First-principles data

Formula & Case & Functional & Remark & Result \\
\hline
a 5-atom Cu cluster on Si(110), with one H on each top Si atom & lowest form found, unreacted with the surface & r2SCAN+rVV10 & this method missed its lab check; a larger cell may hold a lower, longer shape; rests on an intact structure that is metastable against reacting with the surface & E$_{b}$/n relative to isolated adatoms (positive = attractive) 0.59 eV; dissociation energy for loss of one atom as an isolated adatom 0.24 eV; formation energy per atom relative to the bulk metal 1.75 eV; binding energy per atom relative to free atoms (positive = bound) 2.38 eV; energy to split into supported clusters of 3 and 2 atoms 1.29 eV \\
Ag_2/TiN(100) (clean surface) & lowest-energy isomer identified, without surface reaction & RPBE & the same calculation in r2SCAN+rVV10 missed its lab check & E$_{b}$/n relative to isolated adatoms (positive = attractive) 0.11 eV; dissociation energy for loss of one atom as an isolated adatom 0.22 eV; formation energy per atom relative to the bulk metal 0.95 eV; binding energy per atom relative to free atoms (positive = bound) 1.06 eV \\